Ni3Rh8 (C2/m); r²SCAN; E_f 0.04 eV/atom
Ba5O4 (I4/mmm); optB86b-vdW; theoretical E_gap 0.00 eV
LuMn4Be10SiAs9 (Cm); HSE; theoretical E_gap 0.69 eV
AlSb; G0W0 from r2SCAN (with r2SCAN's spin-orbit coupling added); theoretical energy difference between the lowest direct and fundamental quasiparticle gaps (G₀W₀ including spin–orbit coupling) 0.53 eV
(2 2 1) Cu3GeS4 surface (P-43m); r2SCAN+rVV10; surface energy σ 0.48 J/m²
Y6Rh5Cu (Cmmm); r²SCAN; r2SCAN electron-phonon resistivity at 300 K in the lowest-resistivity direction, including any SOC correction 12.92 micro-ohm cm
BiZnAlSe4 (P4/nnc); HSE; theoretical E_gap 1.03 eV
YAg3Pd3O8 (R-3m); r2SCAN+rVV10; bulk elastic modulus 136 GPa
SrZn(CN2)2 (Ccce); HSEsol; magnetization M 0.00 μ_B/atom
Na4Ga3Ge3O12Br sodalite; r²SCAN; bulk elastic modulus 56 GPa
AgHg2InS4 (I-42m); r2SCAN+rVV10; bulk elastic modulus 62 GPa
(1 1 0) ZnNiO2 surface (P4/mmm); r2SCAN+U; surface energy σ 0.98 J/m²
Co2Pt (Cmcm), double counting: fixed, bands: r2scan, kelvin: 600; r2SCAN+DMFT at 600 K with a fixed double counting; sensitivity of the electrical resistivity to a factor-of-ten decrease in the assumed scattering rate 33 %; paramagnetic DMFT electronic thermal conductivity at 600 K 43.1 W/mK
VNiB3 (Cmcm); r²SCAN; shear modulus G 186 GPa; elastic modulus 460 GPa
Ca2YS3 (P-3m1); r2SCAN+rVV10; magnetization M 0.00 μ_B/atom
MgZnSi2P4 (C2); r2SCAN+rVV10; bulk elastic modulus 88 GPa
Sc2Mg3Ni2Cu3Sb5 (Imm2); r²SCAN; E_f -0.58 eV/atom
Na2NiF4 (Pbam); HSE; theoretical E_gap 6.24 eV
HfTaSi (I4/mmm); r²SCAN; theoretical E_gap 0.00 eV
Th4OsCSb2 (P-3m1); isotropic Eliashberg theory in r2SCAN; isotropic Eliashberg T_c (r2SCAN) 2.7 K
(0 1 1) Fe2Pd surface (Immm); r²SCAN; work function 4.15 eV
YGaTe2 (R-3m); HSE06+D3; ρ 5.90 g/cm³; energy relative to the most stable decomposition products 81 meV atom⁻¹
Zn7CrSn4N12 (Pmn2_1); MS2; magnetization M 0.00 μ_B/atom
AlBO3 (P2_1/c); HSE; theoretical E_gap 8.32 eV